First-principles data

* rubidium chloride (RbCl) (No. 221), +3.6% uniaxial strain along [110]: PBEsol energy relative to the unstrained cell 2.558 meV/atom, uniaxial stress, positive in tension 0.797 GPa
* ordered Hf$_{0.25}$Ti$_{0.75}$Si (No. 31), -1.5% biaxial strain in the (001) plane: PW91 energy relative to the unstrained cell 7.204 meV/atom, mean in-plane stress, positive in tension -5.013 GPa
* ordered CdS$_{0.5}$Se$_{0.5}$ (No. 156), -0.75% uniaxial strain along [0001]: PBEsol energy relative to the unstrained cell 0.320 meV/atom, uniaxial stress, positive in tension -0.464 GPa
* In$_{6}$PAs$_{4}$Sb (No. 6), +2% biaxial strain in the (001) plane, other dimensions held: r2SCAN energy relative to the unstrained cell 9.326 meV/atom, mean in-plane stress, positive in tension 2.473 GPa
* HfZrTiGeO$_{8}$ (No. 82), -0.75% uniaxial strain along [001]: PET-MAD-S 1.6 (machine-learned potential) energy relative to the unstrained cell 0.482 meV/atom, uniaxial stress, positive in tension -2.072 GPa
* rutile SnO2 (P42/mnm), +2% biaxial strain in the (001) plane, other dimensions held: rigid-ion Morse (force field) energy relative to the unstrained cell 13.86 meV/atom, mean in-plane stress, positive in tension 8.778 GPa
* tin carbide (SnC) (No. 160), +0.75% biaxial strain in the (0001) plane: PET-MAD-S 1.6+D3(BJ) (machine-learned potential) energy relative to the unstrained cell 1.804 meV/atom, mean in-plane stress, positive in tension 2.416 GPa
* ordered NbW$_{0.5}$Mo$_{0.5}$S$_{4}$ (No. 8), -1.5% uniaxial strain along [001]: PBE+D3(BJ) energy relative to the unstrained cell 2.658 meV/atom, uniaxial stress, positive in tension -2.988 GPa
* Be$_{3}$MgO$_{4}$ (No. 121), -1.5% biaxial strain in the (100) plane: PBE energy relative to the unstrained cell 3.311 meV/atom, mean in-plane stress, positive in tension -4.216 GPa
* In4GaAlSb6 (Cm), +3% uniaxial strain along [100]: PBEsol energy relative to the unstrained cell 4.179 meV/atom, uniaxial stress, positive in tension 1.420 GPa
* CaCoSi$_{2}$O$_{6}$ (No. 15), +2% uniaxial strain along [010], other dimensions held: MACE-MPA-0 (machine-learned potential) energy relative to the unstrained cell 2.152 meV/atom, uniaxial stress, positive in tension 2.941 GPa
* Cs$_{2}$LiAsI$_{6}$ (No. 123), +3% biaxial strain in the (001) plane: PET-MAD-S 1.6 (machine-learned potential) energy relative to the unstrained cell 7.558 meV/atom, mean in-plane stress, positive in tension 0.981 GPa